First-principles data

When a Fe atom occupying a Pt lattice site (Fe_Pt) in intermetallic BaPt2 in Fd-3m (site fraction 1/16) is calculated with PBEsol, the energy of substitution is 1.8 eV.
We ran PBEsol on an Y atom occupying a Sr lattice site (Y_Sr) in intermetallic SrCaBi6 in P4/mmm (site fraction 1/4) and found that its energy of substitution is 0.3 eV.